Simulation summary

[r²SCAN+rVV10] polar orthorhombic HfO₂ (space group Pca2_1) with 6.25% of the cations replaced by Sc and 3.12% of the anions replaced by H, unstressed, disorder represented by a single Hf₃₀Sc₂O₆₂H₂ quasirandom cell: ECN(H) = 3.0, mean H bond length = 2.175 Å
[r²SCAN+rVV10] polar orthorhombic ZrO₂ (space group Pca2_1) with 6.25% of the cations replaced by Sc and 3.12% of the anions replaced by H, unstressed, disorder represented by a single Zr₃₀Sc₂O₆₂H₂ quasirandom cell: ECN(H) = 3.0, mean H bond length = 2.194 Å
[r²SCAN+rVV10] t-phase ZrO₂ (P42/nmc) doped with 3.12% Sc (cation-site basis) and 1.56% H (anion-site basis), unstressed, disorder represented by a single Zr₃₁ScO₆₃H quasirandom cell: ECN(H) = 2.8, mean H bond length = 2.160 Å